Task: estimate the SCAN result for substitutional Sc on the Zr site (site 2 of 2) in Zr₃MoC₄ (space group C2/m) (16.7% Sc-doped).
Answer: density of electronic states g(E) within roughly 0.4 eV on either side of the Fermi level 0.271 states/eV per atom

Task: estimate the LDA result for a neutral Ga interstitial in GaCCl (space group P3̄m1) (supercell size: 24 atoms).
Answer: density of electronic states g(E) within roughly 0.4 eV on either side of the Fermi level 0.148 states/eV per atom

Q: What does GGA-PBEsol give for ordered Hf₀.₅Zr₀.₅H₂ (space group Imma)?
A: The density of electronic states g(E) within roughly 0.4 eV on either side of the Fermi level is 0.227 states/eV per atom.

Task: estimate the optB88-vdW result for Pt2GeSi (space group Pm).
Answer: density of electronic states g(E) within roughly 0.4 eV on either side of the Fermi level 0.271 states/eV per atom

Task: estimate the LDA result for Cs (space group Im-3m).
Answer: density of electronic states g(E) within roughly 0.4 eV on either side of the Fermi level 1.183 states/eV per atom, polycrystalline shear modulus in the Voigt-Reuss-Hill approximation 0.91 GPa, Young's modulus (Voigt–Reuss–Hill average) 2.42 GPa, C11 2.86 GPa, C12 2.34 GPa and C44 1.93 GPa
When it is measured, the shear modulus is 0.65 GPa (bcc, 298 K), the Young's modulus is 1.7 GPa, the C11 is 2.5 GPa (bcc, 298 K), the C12 is 2.06 GPa (cubic, single crystal, 78 K) and the C44 is 1.48 GPa (bcc, single crystal, 78 K).

Q: What does r²SCAN give for P substituting for C (next to 2 Hf and 4 Ta) in HfTa3C4 (space group R-3m) (under +3% of biaxial strain in the (111) plane, 1 in 16)?
A: The density of electronic states g(E) within roughly 0.4 eV on either side of the Fermi level is 0.302 states/eV per atom.

Q: What does PBE+D3(BJ) give for Sb substituting for Se (site 1 of 6) in Pt2SSe3 (space group P3m1) (1 in 18) (remark: doubtful: the average over energy may be far from the value at the Fermi level itself, and can even change the other way)?
A: The density of electronic states g(E) within roughly 0.4 eV on either side of the Fermi level is 0.233 states/eV per atom.

Q: What does optB88-vdW give for Pd substituting for Ru in RuNiAl2 (space group P4/mmm) (25% Pd)?
A: The density of electronic states g(E) within roughly 0.4 eV on either side of the Fermi level is 0.329 states/eV per atom.